r2SCAN+rVV10 run on monoclinic ordered SnSe0.5S0.5 (space group P21/m, no. 11) finished: volume = 25.8 Å³ per atom
r2SCAN run on monoclinic Sr3LaWN5 (space group P21/c, no. 14) finished: computed direct band gap = 2.11 eV
r2SCAN run on Cu3AlO6 (space group P-1) finished: ΔE_f = -1.13 eV/atom
HSE06 run on monoclinic Cu8Cr4Ge7O24 (space group P2/m, no. 10) finished: ΔE_f = -1.46 eV/atom
r2SCAN+rVV10 run on monoclinic Bi3S5 (space group C2/m, no. 12) finished: volume = 24.8 Å³ per atom
r2SCAN0 run on BeF2 (space group Ia-3d) finished: computed electronic band gap = 11.73 eV
r2SCAN run on monoclinic Nb2Se3 (space group P21/m, no. 11) finished: compression modulus = 71 GPa
r2SCAN run on tetragonal Ca2RhSi (space group P4/nmm, no. 129) finished: volume = 31.3 Å³ per atom
r2SCAN run on monoclinic LiFe4N4 (space group P21/m, no. 11) finished: D_calc = 4.91 g/cc, E_hull (compound itself excluded from the hull) = 105 meV/atom, cohesive energy E_c = 4.51 eV/atom, density of states at the Fermi level = 0.24 per eV per atom
r2SCAN run on tetragonal Sr2HgPb (space group P4/mmm, no. 123) finished: D_calc = 7.31 g/cc, E_hull (compound itself excluded from the hull) = 56 meV/atom, cohesive energy E_c = 2.38 eV/atom, density of states at the Fermi level = 0.40 per eV per atom
r2SCAN run on cubic V2TcCo3Si2(321) surface (space group Pn-3m, no. 224) finished: surface formation energy = 2.65 J m⁻²
r2SCAN run on orthorhombic BaRu2O7 (space group Ama2, no. 40) (remark: the magnetic order is undecided) finished: maximum local moment m_max = 0.97 μ_B, magnetization = 0.17 T